First-principles data

crystal  symmetry  system  theory  ΔV on adding one Cu atom [Å³]  change in total magnetization of the cell upon insertion of one Cu atom [μB]
Li3Zn4NbS8  P2, No. 3  interstitial Cu atom (Cu_{i})  r2SCAN meta-GGA  3.2  1
CaBi2O6  P-31m, No. 162  interstitial Cu atom (Cu_{i})  r2SCAN meta-GGA  12.2  0.00